[DFT (LDA)] B2 caesium hydride, sheared by +2.25% between the [110] and [001] axes: E_strained − E_unstrained = 0.384 meV/atom, shear stress = 0.228 GPa
[PET-MAD-S 1.6 (machine-learned potential)] Bi₂Se (P3̄m1, no. 164), +2% isotropic strain within the (101̄0) plane: E_strained − E_unstrained = 4.318 meV/atom, mean in-plane stress (negative in compression) = 1.046 GPa
[optB88-vdW] ordered Sc₀.₅Ga₀.₅N (P4/mmm, no. 123), +1.6% strain applied along the [110] axis: E_strained − E_unstrained = 2.166 meV/atom, axial stress under uniaxial loading (tensile positive) = 4.141 GPa
[DFT-PBEsol] coesite (silicon(IV) oxide), -1.5% isotropic strain within the (001) plane: E_strained − E_unstrained = 3.196 meV/atom, mean in-plane stress (negative in compression) = -3.006 GPa
[PET-MAD-S 1.6 (machine-learned potential)] FeB-type PtY, -2.4% strain applied along the [001] axis: E_strained − E_unstrained = 3.230 meV/atom, axial stress under uniaxial loading (tensile positive) = -2.016 GPa
[PET-OMAD-S (machine-learned potential)] Ta₄GeC₃ (P4̄3m, no. 215), +1.5% strain applied along the [001] axis: E_strained − E_unstrained = 1.476 meV/atom, axial stress under uniaxial loading (tensile positive) = 1.464 GPa
[MACE-MPA-0 (machine-learned potential)] In₂KCP (P4mm, no. 99), -2.25% isotropic strain within the (110) plane: E_strained − E_unstrained = 4.622 meV/atom, mean in-plane stress (negative in compression) = -1.147 GPa
[PET-MAD-S 1.6 (machine-learned potential)] In₂Na₂GeS₆ (Cc, no. 9), +1.6% strain applied along the [001] axis: E_strained − E_unstrained = 0.774 meV/atom, axial stress under uniaxial loading (tensile positive) = 0.620 GPa
[SevenNet-l3i5 (machine-learned potential)] CoRuSi₂ (P4/mmm, no. 123), under biaxial strain of +3% in the (001) plane, other dimensions fixed: E_strained − E_unstrained = 31.62 meV/atom, mean in-plane stress (negative in compression) = 13.63 GPa
[EAM (force field)] CuNiCo₂ (R3m, no. 160), +0.8% isotropic strain within the (101̄0) plane: E_strained − E_unstrained = 1.153 meV/atom, mean in-plane stress (negative in compression) = 2.025 GPa
[PET-OMat-S (machine-learned potential)] GaInAsP (Cm, no. 8), -2% isotropic strain within the (010) plane: E_strained − E_unstrained = 7.743 meV/atom, mean in-plane stress (negative in compression) = -2.505 GPa
[CHGNet 0.3.0 (machine-learned potential)] cubic boron monoarsenide, sheared by +2.25% between the [110] and [001] axes: E_strained − E_unstrained = 0.855 meV/atom, shear stress = 0.948 GPa
[DFT-PBEsol] SnTi₂Sr₃O₉ (P4/mmm, no. 123), -1.6% strain applied along the [001] axis: E_strained − E_unstrained = 3.190 meV/atom, axial stress under uniaxial loading (tensile positive) = -5.033 GPa
[DFT-PBE] ordered Mg₀.₅Cd₀.₅Se (P3m1, no. 156), -0.75% isotropic strain within the (112̄0) plane: E_strained − E_unstrained = 0.729 meV/atom, mean in-plane stress (negative in compression) = -0.484 GPa
[DFT-PBEsol] NaCl-type tin monoarsenide, sheared by +1.2% between the [110] and [001] axes (remark: doubtful: the k-mesh, or the interpolation on it, may be too coarse): E_strained − E_unstrained = 0.207 meV/atom, shear stress = 0.287 GPa
[LAK] Sn₄PbSe₅ (I4/mmm, no. 139), -1.6% isotropic strain within the (001) plane: E_strained − E_unstrained = 5.826 meV/atom, mean in-plane stress (negative in compression) = -1.984 GPa
[MACE-MPA-0 (machine-learned potential)] Fe₃CrCo₂O₈ (R3̄m, no. 166), under biaxial strain of +1.5% in the (0001) plane, other dimensions fixed: E_strained − E_unstrained = 5.822 meV/atom, mean in-plane stress (negative in compression) = 5.516 GPa
[DFT-PBEsol] Cu₄NH (P4̄3m, no. 215), +2.4% isotropic strain within the (001) plane: E_strained − E_unstrained = 1.746 meV/atom, mean in-plane stress (negative in compression) = 1.218 GPa
[DFT-r2SCAN] C, sheet, +1.5% uniaxial strain in its plane, at right angles to a shortest lattice vector: E_strained − E_unstrained = 6.006 meV/atom, uniaxial stress (tension positive) = 5.238 N/m
[Stillinger-Weber (force field)] Cd5S4Te (R3m), +1.5% uniaxial strain along [0001]: E_strained − E_unstrained = 1.756 meV/atom, axial stress under uniaxial loading (tensile positive) = 1.421 GPa
[PET-OMat-S (machine-learned potential)] Cr₂SrBaO₆ (Fm3̄m, no. 225), +2% isotropic strain within the (001) plane: E_strained − E_unstrained = 4.254 meV/atom, mean in-plane stress (negative in compression) = 3.127 GPa
[MACE-MPA-0 (machine-learned potential)] ordered Mg₀.₅Zn₀.₅O (P3m1, no. 156), ε = +3% along [112̄0], all other strain components zero: E_strained − E_unstrained = 6.249 meV/atom, axial stress under uniaxial loading (tensile positive) = 5.235 GPa
[DFT-PBE] Pb₈S₂Se₃Te₃ (Pmm2, no. 25), ε = +2% along [001], all other strain components zero: E_strained − E_unstrained = 1.605 meV/atom, axial stress under uniaxial loading (tensile positive) = 0.744 GPa
[PBE+D2] Al₄TeSe₂S (P3m1, no. 156), +1.5% isotropic strain within the (0001) plane: E_strained − E_unstrained = 3.910 meV/atom, mean in-plane stress (negative in compression) = 1.620 GPa